Computed values

harmonic transition-state theory on RPBE//rev-vdW-DF2 gives the reaction Ti(CH3CH(CH2)CH3)F3* → TiF3* + CH3CH(CH2)CH3* on Al-terminated Al3Ti(110) (remark: the saddle has no imaginary mode on a rigid slab; the program warned about an electronic state) a log10 of the forward rate constant in s⁻¹ at 200 °C of 4.7, a log10 of the forward rate constant in s⁻¹ at 300 °C of 6.2, a log10 of the forward rate constant in s⁻¹ at 400 °C of 7.2 and a log10 of the backward rate constant in site⁻¹ s⁻¹ at 300 °C and unit coverages of 8.0.
ωB97X-D3(BJ) predicts that gaseous TiCl(OMe)3⁺ (doublet, cation of: chlorotrimethoxotitanium) has a Ti–Cl distance of 2.178 angstrom, a shortest Ti–O bond length (central atom to ligand) of 1.715 angstrom, a longest center-to-ligand Ti–O distance of 2.050 angstrom, a smallest angle subtended at titanium by its chlorine and oxygen neighbours of 104 °, a largest angle subtended at Ti by Cl and O of 113 ° and a minimum O-Ti-O angle of 105 °.
harmonic transition-state theory on r2SCAN+rVV10//rev-vdW-DF2 gives the reaction Rh(acac)(CO)2* → Rh(CH3C(O)CHC(CH2)O)(CO)2* + H* on Rh(211) (acac: acetylacetonate) (remark: the same calculation in rev-vdW-DF2 missed its lab check on barriers; the slab's lower magnetic state isn't used) a log10 of the forward rate constant in s⁻¹ at 200 °C of 8.7, a log10 of the forward rate constant in s⁻¹ at 300 °C of 9.3, a log10 of the forward rate constant in s⁻¹ at 400 °C of 9.8, a log10 of the backward rate constant in site⁻¹ s⁻¹ at 300 °C and unit coverages of 5.4 and a log10 of the reactive sticking probability at 300 °C of 0.0.
B2GP-PLYP-D3(BJ)//ωB97X-D3(BJ) gives the dissociative (e,2e) ionization of gas-phase CH2FCHF2 to CH2F⁺ and neutral CHF2 (parent molecule: 1,1,2-trifluoroethane) (remark: this method's mean absolute error is over its lab check's limit) a thermochemical threshold at 0 K of 12.90 eV.
rev-vdW-DF2 on r2SCAN+rVV10 geometries predicts that single Cr atom on freestanding GaSe monolayer with one Se vacancy in the top Se layer (remark: the same calculation in r2SCAN+rVV10 missed its lab check) has an E_bind at the most favourable binding site, free-atom reference, positive when bound of 3.55 eV and an energy at the global minimum site vs. adatom on the pristine sheet of -2.40 eV.
r2SCAN+rVV10 gives the reaction O-H* + GaMe3 → O-GaMe2* + CH4 (first ligand exchange) on OH-covered wurtzite ZnO(0001) with 5.6 bridging OH groups per nm² (1.08 nm² cell) (remark: not checked against measurements; a more strongly bound state lies off this path; the polar slab has an unscreened field) a precursor-state adsorption energy before reaction (negative = bound) of -1.50 eV.
rev-vdW-DF2 gives surface-bound SiH3SiH2 on silicon-terminated tetragonal MoSi2(112) a Bader charge on the adsorbate (net) of 0.02 e, an adsorption-induced work function shift Δφ for a surface area of 1.24 nm² per adsorbate of 0.02 eV and an upper end of the adsorbate's harmonic vibrational spectrum of 2145 cm-1.
scalar-relativistic r2SCAN predicts that a pair of neutral K and Bi atoms in vacuum (lowest electronic state found) has an energy of the next electron configuration found above the lowest at 2.2 Å separation of 0.15 eV, an energy of the next electron configuration found above the lowest at 2.4 Å separation of 0.49 eV, an energy of the next electron configuration found above the lowest at 2.6 Å separation of 0.23 eV, an energy of the next electron configuration found above the lowest at 2.8 Å separation of 0.05 eV and an energy of the next electron configuration found above the lowest at 3 Å separation of 0.24 eV.
PBEsol ΔSCF on r2SCAN+rVV10 geometries gives a B atom (in B2H6; bonded to 3 H, and to O of the surface) of reacted B2H6 (rearranged) on a-Al2O3 (7.2 OH/nm²) (coverage 0.90 per nm²) (remark: not checked against measurements; one small patch, and a learned potential made the glass; the surface is metastable, as it has a lower form; other products may be lower) a B 1s binding energy minus that of B bonded to 4 H and B in gaseous B2H6 of -1.36 eV.
r2SCAN+rVV10//rev-vdW-DF2 predicts that solid V(NMe2)4 (molecular crystal, space group P-1, 4 formula units per primitive cell) (remark: the same calculation in rev-vdW-DF2 missed its lab check on differences between like compounds; melting and decomposition are ignored) has a log10 of the vapor pressure in Pa at 0 °C of -0.8, a log10 of the vapor pressure in Pa at 25 °C of 0.7, a log10 of the vapor pressure in Pa at 50 °C of 1.9, a log10 of the vapor pressure in Pa at 100 °C of 3.8 and a sublimation temperature at 1 Torr vapor pressure of 329 K.
ωB97M-V//ωB97X-D3(BJ) gives the gas-phase ion-pair formation e⁻ + SiF(NMe2)2 → SiF(NMe2)⁺ + NMe2⁻ + e⁻ (remark: not checked against measurements) a thermochemical threshold at 0 K of 10.21 eV.
HSE06 on r2SCAN+rVV10 geometries predicts that GaN with 8.33% cation-site Y doping in the layered-hexagonal (h-BN-type) phase, layers held planar (clamped to the wurtzite phase's (0001) plane at +3% biaxial strain, one quasi-random Ga44Y4N48 cell) (remark: not checked against measurements) has a valence band offset (this phase's VBM minus the wurtzite film's, aligned on the anions) of 0.39 eV and a lowest unoccupied level with respect to that of the wurtzite film, using the anions for alignment of 0.28 eV.
PBE0-D3(BJ)//ωB97X-D3(BJ) gives the process WHF5(g) + e⁻ → WF5(g) + H⁺(g) + 2e⁻ (remark: not checked against measurements) a thermochemical threshold at 0 K of 15.60 eV.
r²SCAN gives an O atom (bonded to 3 In and 1 Zn; 3.91 Å from the defect) at an O vacancy (charge +2; the missing O was bonded to 1 In and 3 Zn; nearest metals Zn at 2.3 Å, Zn at 2.3 Å, Zn at 2.5 Å, In at 2.5 Å and Zn at 3.0 Å) in a-InZnO (In:Zn = 1:1) (remark: not checked against measurements; a learned potential made the glass; without the cell's charged background, about 0.2 eV higher per unit of positive charge; with the core hole its sign may differ) an initial-state O 1s binding energy relative to the average for oxygen in the defect-free film of -0.43 eV and a defect-induced initial-state shift in the O 1s binding energy of the same atom of 0.03 eV.
r2SCAN+rVV10 predicts that a surface O atom (bonded to 3 Ir; 2.4 Å below the surface's top heavy atom; one of 6 alike) of pristine IrO2(110) (remark: the thin slab distorts) has a min. O-Ir bond distance of 1.95 angstrom and a longest O–Ir bond length of 2.00 angstrom.
transition-state theory on r2SCAN+rVV10 gives tris(tert-butoxy)(hydroxy)silane adsorbed on SiOCH, modeled as methylated amorphous SiO2 with 2.8 Si-CH3 and 1.4 OH per nm² (1.45 nm² cell, gas at 10 Pa) (remark: not checked against measurements; one patch of a glass that a learned potential made; the slab may have a lower form) a log10 θ_mol,eq (fractional, non-reactive) at 250 °C of -6.3.